{"compound": "Sn3O4", "space_group": "Aea2, #41", "method": "r2SCAN", "volume [Å³ per atom]": 17}
{"compound": "Ta3N4", "space_group": "Pm-3m, #221", "system": "wavelength: 633, thickness: 10", "method": "PBEsol, for the best-conducting or the mean polarisation", "energy of the lowest plasmon for the best-conducting or the mean polarisation [eV]": 1.92}
{"compound": "CuNaF4", "space_group": "I4/mcm, #140", "method": "r2SCAN", "remark": "without LO-TO splitting", "highest zone-center phonon [cm⁻¹]": 665}
{"compound": "CuNa3OTe", "space_group": "I4mm, #107", "method": "r²SCAN, of the electrons alone, at long wavelengths", "refractive index": 1.943, "birefringence": 0.131}